Simulation summary

Within PBE, Na2LiRh3O6 (space group C2/m) is found to have an ε_s of 25.2.
Sr₂OsH₆ (space group #225) was studied in PBEsol, where its ε_s equals 10.2.
wurtzite AlSb (space group P63mc) was studied in PBEsol (remark: doubtful), where its ε_s equals 13.0. Measurements on AlSb (zincblende, F-43m) find a static permittivity of 11.
Sb₂S₂BrI (space group #31) was studied in PBE+D3(BJ), where its ε_s equals 53.2.
NaLi₂N₃O₆ (space group #44) was studied in PBEsol, where its ε_s equals 10.9.
Within PBEsol, YSc₂InN₄ (space group #10) (remark: doubtful) is found to have an ε_s of 53.1.
Within PBEsol, SnSi3O8 (space group C2) is found to have an ε_s of 4.8.
MgZnSc4N4F4 (space group F-43m) was studied in PBE, where its ε_s equals 13.5.